Simulation summary

1. lanthanum palladium arsenide La4Pd12As in No. 229: r2SCAN mean La Bader volume 19.2 Å^3, mean Pd Bader volume 18.8 Å^3, mean As Bader volume 17.1 Å^3
2. Ag2CrS2F in No. 164: r2SCAN ∂Eg/∂p 0.9 meV/GPa, calculated band gap volume deformation potential -0.08 eV, calculated volume deformation potential of the minimum direct band gap -0.08 eV, fractional change in magnetic moment per fractional change in volume 0.28, K 83.6 GPa
3. Ta-Ir-Zn compound TaIrZn in No. 189: r2SCAN bulk resistivity times mean free path along the axis where the product is largest 20.3 ×10⁻¹⁶ Ω m²
4. Ta-Rh-In compound TaRh4In3 in No. 123: r2SCAN N(EF) 0.53 per eV per atom